Calculated properties

Q: What does r2SCAN on HSE06 geometries give for N on O's site next to Ti on In's site in bixbyite In2O3 [Ia-3] (charge +1, spin 1/2, on the In site with 6 O at a mean 2.19 Å, about C1 symmetry, nucleus: In with 5 O at 2.18 to 2.21 Å and 1 N at 2.28 Å, 2.28 Å from the atom with the most spin) (remark: this charge is never the stable one)?
A: The quadrupole coupling eQVzz/h of ¹¹⁵In is 157 MHz and the net spin on the atom (in its Voronoi cell) is -0.003 electrons.